SrAu2Bi [Fm-3m] by r2SCAN+rVV10 → Bader volume averaged over Sr sites 17.2 Å^3, Bader volume averaged over Au sites 26.8 Å^3, Bader volume averaged over Bi sites 26.8 Å^3
MgMnSe2 [Pna21] by r2SCAN+rVV10 → Bader volume averaged over Mg sites 6.8 Å^3, Bader volume averaged over Mn sites 15.2 Å^3, Bader volume averaged over Se sites 39.8 Å^3
rhombohedral Na4Sc3VO8 [R-3m, #166] by r2SCAN+U → Bader volume averaged over Na sites 7.8 Å^3, Bader volume averaged over Sc sites 8.3 Å^3, Bader volume averaged over V sites 8.3 Å^3, Bader volume averaged over O sites 14.7 Å^3
triclinic NaNd(SO4)2 [P-1, #2] by r2SCAN meta-GGA → Bader volume averaged over Na sites 9.1 Å^3, Bader volume averaged over Nd sites 15.7 Å^3, Bader volume averaged over S sites 3.4 Å^3, Bader volume averaged over O sites 15.2 Å^3
trigonal Rb2SnAs2S6 [P-3, #147] by r2SCAN+rVV10 → Bader volume averaged over Rb sites 27.2 Å^3, Bader volume averaged over Sn sites 15.0 Å^3, Bader volume averaged over As sites 20.4 Å^3, Bader volume averaged over S sites 30.1 Å^3
triclinic C18H12MnNO7 [P-1, #2] by r2SCAN+rVV10 → Bader volume averaged over N sites 12.0 Å^3, Bader volume averaged over H sites 6.3 Å^3, Bader volume averaged over Mn sites 8.0 Å^3, Bader volume averaged over C sites 9.9 Å^3, Bader volume averaged over O sites 17.7 Å^3
tetragonal KSn2I5 [I4/mcm, #140] by r2SCAN+rVV10 → Bader volume averaged over K sites 23.0 Å^3, Bader volume averaged over Sn sites 25.4 Å^3, Bader volume averaged over I sites 45.6 Å^3
monoclinic Sc4N2S3 [C2/m, #12] by r2SCAN meta-GGA → Bader volume averaged over Sc sites 9.9 Å^3, Bader volume averaged over N sites 17.0 Å^3, Bader volume averaged over S sites 27.7 Å^3